formula & case & method & remark & non-dissociative adsorption energy (negative if bound) [eV] \\
\hline
bare W(110) & Si2Cl6 adsorbed on a full inhibitor layer of aniline (bound by aniline → C6H6N* + ½ H2; 2.7 per nm²), less one molecule per cell,, 1.48 nm² cell & r2SCAN+rVV10 & not checked against measurements & -0.81 \\
dimerized Si(100)-(2×1) slab bearing one NH2 per dimer along one side of the row and one H per dimer along the other & Mo(CO)6 adsorbed, simulation cell cross-section 1.18 nm² & HSE06-D3(BJ)//r2SCAN+rVV10 & not checked against measurements & -0.60 \\
pristine Ru(0001) & tricarbonyl(trimethylenemethane)ruthenium adsorbed on a full inhibitor layer of imidazole (bound by imidazole → C3H3N2* + ½ H2; 4.4 per nm²), simulation cell cross-section 1.57 nm² & optB88-vdW//r2SCAN+rVV10 & not checked against measurements & -0.78 \\
amorphous MoO3, OH coverage 4.1 nm⁻² (native MoOx model) & HfCl4 adsorbed on a full inhibitor layer of ethanol (bound by EtOH + OH* → C2H5O* + H2O; 3.4 per nm²), simulation cell cross-section 1.46 nm² & ωB97M-V//r2SCAN+rVV10 & not checked against measurements; its electronic state is in doubt; one patch of a glass that a learned potential made & -1.49 \\
m-HfO2(-111) with surface hydroxyls present as bridging OH (2.3 nm⁻²) and terminal OH (2.3 nm⁻²) & tetrakis(dimethylamido)hafnium adsorbed on a full inhibitor layer of (dimethylamino)trimethylsilane (bound by SiMe3(NMe2) + H* → SiC3H9* + C2H7N; 3.1 per nm²), simulation cell cross-section 1.31 nm² & rev-vdW-DF2//r2SCAN+rVV10 & not checked against measurements & -0.58 \\
low-cristobalite SiO2(101) carrying 4.9 single (non-geminal) silanols per nm² & tricarbonyl(trimethylenemethane)ruthenium adsorbed on a full inhibitor layer of (dimethylamino)trimethylsilane (bound by SiMe3(NMe2) + H* → SiC3H9* + C2H7N; 2.5 per nm²), less one molecule per cell,, simulation cell cross-section 1.63 nm² & r2SCAN+rVV10 & not checked against measurements & -0.76 \\
bare TiN(100) & bis(ethylcyclopentadienyl)ruthenium adsorbed on a full inhibitor layer of CF3C2H4SH (bound by CF3C2H4SH → C3H4SF3* + ½ H2; 5.6 per nm²), less one molecule per cell,, 1.78 nm² cell & optB88-vdW//r2SCAN+rVV10 & not checked against measurements & -0.95 \\
β-Si3N4(0001) with 6.0 OH and 6.0 NH per nm², carrying the product of O-H* + RuCpEt(CO)2 → O-Ru(C5H5)(CO)2* + C2H6 & H2 adsorbed, simulation cell cross-section 1.50 nm² & r2SCAN+rVV10 & not checked against measurements; the slab has a lower form & -0.08 \\
bare NiAl(110) & MoOCl4 adsorbed, 0.92 nm² cell & optB88-vdW//r2SCAN+rVV10 & not checked against measurements & -2.94 \\
pristine Cu(100) & HfCl4 adsorbed on a full inhibitor layer of butanethiol (bound by BuSH → C4H9S* + ½ H2; 5.9 per nm²), simulation cell cross-section 1.01 nm² & rev-vdW-DF2//r2SCAN+rVV10 & not checked against measurements & -0.29 \\
amorphous Si2N2O functionalized with NH2 at 1.7/nm², OH at 3.4/nm² and NH at 3.4/nm² & bis(ethylbenzene)molybdenum adsorbed, simulation cell cross-section 1.18 nm² & ωB97M-V//r2SCAN+rVV10 & not checked against measurements; one patch of a glass that a learned potential made; the slab has a lower form & -1.10 \\
amorphous Ta2O5 (4.7 OH per nm²) with Mo(NtBu)2(NMe2)2 chemisorbed at a surface O-H site as O-Mo(NtBu)2(NMe2)* after loss of one dimethylamine molecule & H2 adsorbed, simulation cell cross-section 1.27 nm² & optB88-vdW//r2SCAN+rVV10 & not checked against measurements; one patch of a glass that a learned potential made; the reference surface relaxed to a lower form; the slab has a lower form & -0.08 \\
wurtzite CoO(0001) with 5.7 bridging OH per nm² (a model of cobalt's native oxide) & bis(ethylcyclopentadienyl)ruthenium adsorbed on a full inhibitor layer of 3-hexyne (bound by hexyne + H* → C6H11*; 2.8 per nm²), less one molecule per cell,, 1.40 nm² cell & rev-vdW-DF2//r2SCAN+rVV10 & not checked against measurements; this method nearly closes the oxide's gap & -0.82 \\
amorphous Al2O3 surface with an OH density of 7.2 nm⁻² & Mo(CO)6 adsorbed on a full inhibitor layer of butyltrihydroxysilane (bound by Si(nBu)(OH)3 + OH* → SiC4H11O3* + H2O; 3.6 per nm²), simulation cell cross-section 1.11 nm² & r2SCAN+rVV10 & not checked against measurements; one patch of a glass that a learned potential made; the reference layer relaxed to a lower form; the slab has a lower form & -0.52 \\
bare Rh(111) & tricarbonyl(trimethylenemethane)ruthenium adsorbed on a full inhibitor layer of aniline (bound by aniline → C6H6N* + ½ H2; 3.0 per nm²), 0.99 nm² cell & r2SCAN+rVV10 & not checked against measurements; r2SCAN+rVV10's magnetism here may be an artefact & -0.80 \\
bare CoSi2(111), ending in a Si-Co-Si trilayer & MoCl5 adsorbed on a full inhibitor layer of aniline (bound by aniline → C6H6N* + H*; 3.6 per nm²), 1.10 nm² cell & rev-vdW-DF2//r2SCAN+rVV10 & not checked against measurements; the adsorbed precursor is ionized, so this holds only at about one per cell & -0.98 \\